Computed values

With CCSD(T)//ωB97X-D3(BJ), we obtain for the gas-phase dissociative ionization e⁻ + Mg(SiMe3)Cl → Mg(SiMe3)⁺ + Cl + 2 e⁻ (remark: not checked against measurements) a thermodynamic threshold energy at 0 K of 10.69 eV.